BaPdGa intermetallic [P4/nmm] | r2SCAN+rVV10 | volume 27.4 Å³/atom
ferroelectric lithium niobate [R3c], Ti on the Li site | DFT-HSE06 (remark: further charges may be stable) | transition level above valence band (+3/+2) 3.77 eV | transition level below conduction band (+3/+2) 1.35 eV | transition level above valence band (+2/+1) 4.38 eV | transition level below conduction band (+2/+1) 0.74 eV